Simulation summary

| Formula | Space group | Functional | Heat of formation [eV atom⁻¹] |
|---|---|---|---|
| Mn$_3$Pd$_5$ | #10 | DFT-r2SCAN | -0.48 |